{"compound": "magnesium tungstate (MgWO4)", "space_group": "P-1, #2", "method": "r2SCAN meta-GGA", "formation energy [eV per atom]": -2.60, "experimental value": "MgWO4 (P2/c): formation enthalpy -345.2 kcal/mol (298 K)"}
{"compound": "GaAcAs2", "space_group": "Pnma, #62", "method": "HSE06 hybrid DFT", "formation energy [eV per atom]": -0.94}
{"compound": "PdBa2Ge", "space_group": "P2_1/m, #11", "method": "DFT (PBEsol)", "formation energy [eV per atom]": -0.61}
{"compound": "trinickel silicide (Ni3Si)", "space_group": "Pm-3m, #221", "method": "r2SCAN meta-GGA", "formation energy [eV per atom]": -0.44, "experimental value": "formation enthalpy -35.5 kcal/mol (298 K)"}